iron antimonate [I41md, tetragonal] by r2SCAN+U -> net magnetization μ_0M due to spin canting 0 mT